Simulation summary

Calculations on an O atom (bonded to 2 Ga and 1 Zn at 1.85 to 1.96 Å) in amorphous InGaZnO4 (quenched structure 5, no defects) with DFT (r2SCAN) (remark: such values missed their lab check; a learned potential made the glass) yield a quadrupole coupling C_Q of ¹⁷O of 5.91 MHz and a field-gradient asymmetry η of 0.65.